Computed values

When a (012)-oriented surface of Ni₂InP (nickel indium phosphide) (space group Pmmn) (non-spin-polarized) is calculated with DFT (PBEsol), the work function φ is 4.38 eV.
When δ-SnAu(10-10) is calculated with DFT (r2SCAN), the work function φ is 4.32 eV.
When ordered Ba₀.₅Ca₀.₅Tl₃(113) (space group P4/mmm) is calculated with DFT (r2SCAN), the work function φ is 3.11 eV.
We ran DFT (r2SCAN) on intermetallic Cs₂Au₃Zn₃(01-18) (space group R-3m) and found that its work function φ is 2.67 eV.
We ran DFT (r2SCAN) on intermetallic AuBe₂(100) (space group Fd-3m) and found that its work function φ is 4.96 eV.
When a (103)-oriented surface of CaNi₂Si₂ (calcium nickel silicide) (space group I4/mmm) (non-spin-polarized) is calculated with DFT (r2SCAN), the work function φ is 3.83 eV.
When a (013)-oriented surface of WTe₅ (tungsten telluride) (space group Cmcm) is calculated with r2SCAN+rVV10, the work function φ is 4.53 eV.
When intermetallic ScMgAl₂(111) (space group P4/mmm) is calculated with r2SCAN+rVV10, the work function φ is 3.99 eV.
We ran r2SCAN+rVV10 on a (10-10)-oriented surface of Bi₂Sb (bismuth antimonide) (space group P-3m1) and found that its work function φ is 4.20 eV.
When ordered W₀.₇₅Mo₀.₂₅(211) (space group Pm-3n) is calculated with r2SCAN+rVV10, the work function φ is 4.52 eV.
When intermetallic VMo₂(11-21) (space group P-3m1) is calculated with DFT (r2SCAN), the work function φ is 3.76 eV.
We ran DFT (r2SCAN) on intermetallic TiWRe₂(01-18) (space group R-3m) and found that its work function φ is 4.85 eV.